The reaction [C4H9S]* + MoO2Br2 → Br* + [C4H9S]MoO2Br* at a full inhibitor layer of butanethiol (bound by BuSH → C4H9S* + ½ H2; 5.6 per nm²), less one molecule per cell, on bare TiN(100) (1.78 nm² cell, gas at 10 Pa) was studied in transition-state theory on optB88-vdW//r²SCAN+rVV10 (remark: not checked against measurements; a higher saddle may lie on the way; from a constrained structure, not a true saddle; in the adsorbed product the ligand only bridges to the surface; other bonds change too; the reference layer relaxed to a lower form; the top is only an upper limit; the top may be a constrained point on the way into the layer; the top of the way in, as none of the reaction's own was located; with estimated vibrations), where its log10 of the reverse rate constant in s⁻¹ at 400 °C equals -1.5.